| formula | symmetry | system | method | remark | surface formation energy [J/m^2] | measured |
|---|---|---|---|---|---|---|
| monoclinic GeSiN2O | P2_1 | (100) surface plane, 19.2 Å slab | GGA-PBEsol | - | 1.74 | - |
| monoclinic MgAg2 | C2/m | (110) surface plane, 5.9 Å slab | GGA-PBE | - | 0.83 | - |
| Te | Pm-3m | (001) surface, 9.6 Å film | DFT-LDA | doubtful: it includes the strain energy of another functional's geometry | 0.28 | - |
| cubic tantalum carbide | F-43m | (110) surface plane, 17.0 Å slab | DFT-LDA | doubtful: it includes the strain energy of another functional's geometry | 2.54 | TaC (phase not stated): mean surface energy 1.29 J/m² (1373 K) |